DFT results

[DFT-r2SCAN] Sm2W3Si4 (space group P21/c): root mean square Fermi velocity = 3.28 10⁵ m/s, plasma frequency for light polarized along a = 1.71 eV, Drude plasma frequency for E ∥ b = 2.37 eV, c-axis plasma frequency = 2.32 eV
[DFT-r2SCAN] Ta5Mo3 (space group Im-3m): root mean square Fermi velocity = 5.92 10⁵ m/s, plasma frequency for light polarized along a = 7.32 eV, Drude plasma frequency for E ∥ b = 7.32 eV, c-axis plasma frequency = 7.32 eV
[DFT-r2SCAN] Co3Fe2Si (space group No. 164): root mean square Fermi velocity = 7.64 10⁵ m/s, plasma frequency for light polarized along a = 5.84 eV, Drude plasma frequency for E ∥ b = 5.84 eV, c-axis plasma frequency = 4.93 eV